compound & symmetry & system & theory & remark & formation enthalpy [eV] \\
\hline
AsNbO4 & Pc & neutral O vacancy (site 2 of 4), 24-atom cell, from the pure elements & MACE-MPA-0+D3(BJ) (machine-learned potential) & - & 4.5 \\
ordered Ga0.75Al0.25P & I2_12_12_1 & neutral phosphorus vacancy (VP) (next to 4 Ga), 32-atom cell, from the pure elements & LDA & doubtful: it includes the strain energy of another functional's geometry & 3.6 \\
barium copper sulfide BaCu3S3 & R-3 & neutral barium self-interstitial (Ba_{i}), 28-atom cell, from the pure elements & PET-OMAD-S (machine-learned potential) & - & -3.0 \\
rubidium lithium telluride RbLiTe & P4/nmm & neutral oxygen in an interstitial position (O_{i}), 48-atom cell, from the pure elements & MACE-MPA-0 (machine-learned potential) & - & -1.6 \\
TaPt4Zn3 & P4/mmm & neutral Pt-on-Zn antisite (site 2 of 2), 32-atom cell, from the pure elements & r²SCAN+SOC & - & 1.1 \\
ScNi2Si & P63/mmc & neutral Ni-on-Si antisite, 32-atom cell, from the pure elements & BEEF-vdW & doubtful: it includes the strain energy of another functional's geometry & 2.0 \\
K2BaCuN6O12 & Fmmm & neutral barium-on-potassium antisite defect (BaK), 44-atom cell, from the pure elements & r2SCAN & - & -2.2 \\
Hf-Zr-Mo-Ir compound HfZrMoIr & F-43m & neutral hafnium-on-iridium antisite defect (HfIr), 32-atom cell, from the pure elements & optB88-vdW & doubtful: it includes the strain energy of another functional's geometry & 2.3 \\
SrAgIn2 & Cmcm & neutral In-on-Sr antisite, 32-atom cell, from the pure elements & PBEsol & - & 1.5 \\
Ra2LuSbO6 & Fm-3m & neutral Lu interstitial, 30-atom cell, from the pure elements & HSE06 & doubtful: it includes the strain energy of another functional's geometry & 9.3 \\
strontium hafnium niobium oxide Sr3HfNb2O9 & P4/mmm & neutral oxygen vacancy (VO) (site 2 of 4), 30-atom cell, from the pure elements & r2SCAN & doubtful & 6.7 \\
ordered GaP0.75Sb0.25 & R3m & neutral gallium-on-phosphorus antisite defect (GaP) (site 2 of 3), 32-atom cell, from the pure elements & r2SCAN & doubtful & 2.1 \\